## RbLi3Nb4O8 (P-3m1)
DFT-r2SCAN results
magnetic moment: 0.00 μB/atom

## Ca5 Si3(112) surface (I4/mcm), alternative termination
DFT-r2SCAN results
surface energy: 0.81 J/m2

## Pd2ZrAl (P63/mmc)
DFT-r2SCAN results
formation energy: -0.83 eV/atom

## TlBi(AsO4)2 (I-4), (001) surface
band alignment in G0W0 (on r2SCAN's bands) results
ionisation energy by G0W0 at the most stable face: 8.62 eV
electron affinity by G0W0: 5.64 eV

## Be4P6N12S (P1)
DFT-r2SCAN results
bulk modulus: 129 GPa

## La1 Ni3 Y1 (R-3m)
DFT-PBE results
volume: 21.0 Å³/atom

## Cu2 Y1 (P6/mmm)
DFT-r2SCAN results
theoretical band gap: 0.00 eV
experimental value: Cu2 Y1 (Imma): band gap = 0 eV (a metal, no gap)

## Al4 Ga2 Pt3 (I4/mmm)
DFT-r2SCAN results
theoretical band gap: 0.00 eV

## O1 Si1 Yb3(101) surface (Pnma)
r2SCAN+rVV10 results
surface energy: 1.14 J/m2

## Cd1 S4 Si1 Zn1 (I-4)
DFT-PBEsol results
density: 3.78 g/cm³

## Ge1 Pt1 Zr1 (Pnma), compare: structure
RPBE against the same structure results
energy in RPBE above the lower structure in its try's report: 30 meV per atom

## Ag1 Br3 Zn1 (C222)
r2SCAN+rVV10 results
magnetic moment: 0.00 μB/atom